Computed values

Crystal & Symmetry & Method & Result \\
\hline
Bi4 Fe1 Pd15 & P4/mmm & DFT (r2SCAN) & volume 16.7 A^3/atom \\
C9H15ClN2O3 & P21 & r²SCAN+rVV10 & elastic stiffness constant C44 5.2 GPa; elastic stiffness constant C55 2.7 GPa; elastic stiffness constant C66 9.2 GPa; elastic stiffness constant C15 0.4 GPa; elastic stiffness constant C25 -0.5 GPa; elastic stiffness constant C35 2.1 GPa \\
Mo1 V1 W2 & P4/mmm & DFT (r2SCAN) & mean Bader charge on vanadium atoms 0.81 e; mean Bader charge on tungsten atoms -0.38 e; mean Bader charge on molybdenum atoms -0.05 e \\
Ra2YWO6 & R-3m & r²SCAN+U & density-of-states mass of conduction electrons 2.0 m_0; Nc at 300 K 6.9e+19 per cm³; E(next same-spin CB) − E(lowest CB) 0.00 eV; hole effective mass 3.7 m_0; density-of-states mass md* for holes 6.2 m_0; effective density of states at the valence band edge at 300 K 3.9e+20 per cm³ \\
Ca1 Ga2 In6 & C2/m & DFT (r2SCAN) & 450 nm reflectance 81 %; 550 nm reflectance 82 %; 633 nm reflectance 82 %; 650 nm reflectance 82 % \\
Co2 Si3 & P4̄c2 & DFT (r2SCAN) & distance between the nearest cobalt and silicon atoms 2.22 Å \\
In5 Rh1 Sc6 & Cmmm & DFT (r2SCAN) & plasma energy ħω_p 2.13 eV; Fermi-surface rms average of vF 2.69 ×10⁵ m/s; product of electrical resistivity ρ and carrier mean free path λ 34.2 ×10⁻¹⁶ Ω m²; smallest intraband plasma frequency 1.89 eV; Drude plasma energy (maximum over directions) 2.26 eV; ρλ along the most favorable axis 28.9 ×10⁻¹⁶ Ω m² \\
Ge1 H1 P1 & Cmc2₁ & r²SCAN+rVV10 shifted to the HSE06 gap & calculated onset–gap separation (E_onset − E_gap) 0.20 eV; direct absorption edge (α = 10 μm⁻¹) 2.95 eV; α_dir(589 nm) 0.54 per μm; ideal solar cell efficiency η (thickness L = 0.5 μm, direct absorption) 17.1 % \\
Ba2 In2 Sr1 & P4/mbm & DFT (r2SCAN) & volume 43.5 A^3/atom \\
SrMnO(BO3) & Pnma & r²SCAN+U shifted to the HSE06 gap & direct absorption edge (α = 1 μm⁻¹) 3.82 eV; calculated onset–gap separation (E_onset − E_gap) 0.26 eV; direct absorption edge (α = 10 μm⁻¹) 4.22 eV; α_dir(589 nm) 0.00 per μm; ideal solar cell efficiency η (thickness L = 0.5 μm, direct absorption) 0.3 % \\
ABW-type LiZnPO₄·H₂O & - & DFT (r2SCAN) & electron effective mass m* 0.54 m_0 \\
Mg5 Si3 Sr2 & P4mm & DFT (r2SCAN) & bulk modulus B0 48 GPa \\
Au1 Br2 Cl3 Cs6 & C2/m & hybrid DFT (HSE06) & calculated minimum direct band gap 4.12 eV; calculated energy gap including spin-orbit interaction 3.97 eV; calculated lowest direct energy gap with spin–orbit effects 4.06 eV \\
Ag5 Zn3 & P4/mmm & DFT (r2SCAN) & interband ε2 at 3 eV 7.2; interband ε2 at 5 eV 3.5 \\
Br6 K1 Rh1 Tl2 & P2₁/c & r²SCAN+rVV10 & average volume of potassium atoms by Bader partitioning 21.1 Å3; average volume of thallium atoms by Bader partitioning 31.3 Å3; average volume of rhodium atoms by Bader partitioning 14.6 Å3; average volume of bromine atoms by Bader partitioning 35.0 Å3 \\
Ti4CuAlN2 & P-6m2 & DFT (r2SCAN) & plasma energy ħω_p 3.11 eV; Fermi-surface rms average of vF 2.87 ×10⁵ m/s; product of electrical resistivity ρ and carrier mean free path λ 16.2 ×10⁻¹⁶ Ω m²; smallest intraband plasma frequency 2.15 eV; Drude plasma energy (maximum over directions) 3.49 eV; ρλ along the most favorable axis 13.9 ×10⁻¹⁶ Ω m² \\